Calculated properties

amorphous InGaZnO4 of low density (5.24 g/cm³), O atom (bonded to 1 In, 1 Ga and 1 Zn; 3.12 Å from the defect) at interstitial H (charge -1; as H on metal; nearest metals Ga at 1.6 Å, Ga at 2.5 Å, In at 2.7 Å, Ga at 3.2 Å and Ga at 3.8 Å)
functional: r2SCAN
remark: such values missed their lab check; a learned potential made the glass; usually not the lowest form at this charge
quadrupole coupling C_Q of ¹⁷O: 4.46 MHz
field-gradient asymmetry η: 0.17

single Rh adatom at an Cu-substituted A-type step of Rh(111), with every second edge atom replaced by Cu
functional: transition-state theory on PBEsol
remark: the same calculation in r2SCAN+rVV10 missed its lab check on barriers; the added element's arrangement is assumed
rate per path of hopping on the terrace (25 °C): 1.5e+09 s⁻¹
rate per path of hopping on the terrace (100 °C): 6.5e+09 s⁻¹
rate per path of hopping on the terrace (250 °C): 3.6e+10 s⁻¹
rate per path of hopping on the terrace (400 °C): 9.2e+10 s⁻¹

selenium–mercury neutral-atom pair in isolation, lowest-energy state found, with respect to the isolated atoms
functional: scalar-relativistic MP2
remark: not checked against measurements
interaction energy (0.5 Å apart): 3239.6 eV
interaction energy (0.6 Å apart): 1717.6 eV
interaction energy (0.7 Å apart): 987.4 eV
interaction energy (0.8 Å apart): 597.5 eV
interaction energy (0.9 Å apart): 367.5 eV
interaction energy (1 Å apart): 227.1 eV

adsorbed Cu cluster of 4 atoms on alpha-cristobalite SiO2 (101) having 4.9 Si-CH3 terminations per nm², prior to any reaction with the substrate
functional: r2SCAN+rVV10
remark: this method missed its lab check; the flat form isn't level
energy of the heaped or upright form less the flat-lying form: -0.22 eV

hydrolytic cleavage of the Si–H bond in SiH2F-H in liquid water, associative mechanism, in pure water, 3 extra water molecules treated explicitly
functional: ωB97M-V/SMD//B3LYP-D4
remark: this method missed its lab check; no saddle was found, so a constrained structure stands in for it; in ωB97M-V/SMD it lies below a neighboring minimum, so is no barrier from that side
Gibbs energy of the first transition state relative to the separated reactants (Si-O forms, 25 °C): 18.6 kJ/mol

gas-phase abstraction reaction of H atoms with TiCl3 to give TiCl2 and HCl
functional: collision-limit rate theory on PW6B95-D3(BJ)//ωB97X-D3(BJ)
remark: not checked against measurements; no saddle was found, and the real rate may be far lower; one step's saddle wasn't found in DFT
log10 of an upper bound on the rate constant in cm³ molecule⁻¹ s⁻¹ (100 °C, high-pressure limit): -8.7
log10 of an upper bound on the rate constant in cm³ molecule⁻¹ s⁻¹ (200 °C, high-pressure limit): -8.7
log10 of an upper bound on the rate constant in cm³ molecule⁻¹ s⁻¹ (300 °C, high-pressure limit): -8.6
log10 of an upper bound on the rate constant in cm³ molecule⁻¹ s⁻¹ (400 °C, high-pressure limit): -8.6

In-Ga-Zn oxide (amorphous, 1:1:2 metal atomic ratio), O atom (neighbours Ga at 1.92 Å (which has 4 O), Zn at 1.97 Å (4 O), Zn at 1.99 Å (4 O), Zn at 2.05 Å (4 O); 2.48 Å from the defect) at an O vacancy (charge +2; the missing O was bonded to 1 In and 3 Zn; nearest metals Zn at 2.0 Å, Zn at 2.0 Å, Zn at 2.3 Å, In at 2.4 Å and In at 3.3 Å)
functional: LAK ΔSCF on r2SCAN geometries
remark: not checked against measurements; a learned potential made the glass; includes a lasting rearrangement of the glass; without the cell's charged background, about 0.2 eV higher per unit of positive charge
core-level O 1s binding-energy shift (relative to its element's mean in the defect-free film): 0.88 eV

diamond-cubic Ge, substitutional Ta, net charge: -1, number of unpaired electrons: 2
functional: r2SCAN
on-site force constant of Ta (in any direction): 15.7 eV/Å²